{"formula": "ordered Ge0.5Sn0.5O2", "sg": "P2_1/c, monoclinic", "xc": "DFT (PBE)", "mean nearest-neighbour (NN) distance of tin for a coordination number of 6 [Å]": 2.074}
{"formula": "CrMoCN", "sg": "P3m1, trigonal", "xc": "SevenNet-l3i5 (machine-learned potential)", "formation enthalpy [eV atom⁻¹]": -0.15}